According to PET-OMAD-S (machine-learned potential), SiSn [Pm-3m, #221] has an energy relative to the P2/c structure of 166.2 meV/atom. According to GGA-PBE, AlTaO<sub>4</sub> [Pc, #7] has an energy relative to the P2/c structure of 35.35 meV/atom.